amorphous HfO2 with 6.7 OH per nm², reaction C2H5S2* + H* → ethanedithiol at a full inhibitor layer of 1,2-ethanedithiol (bound by ethanedithiol + OH* → C2H5S2* + H2O; 3.3 per nm²), 1.19 nm² cell | rev-vdW-DF2//r²SCAN+rVV10 (remark: r2SCAN+rVV10 missed its lab check on layers' densities and losses; one patch of a glass that a learned potential made) | activation barrier 0.75 eV | reaction energy (to the adsorbed products) 0.56 eV | reaction energy (to the separated products) 1.61 eV | desorption energy of the gaseous product 1.06 eV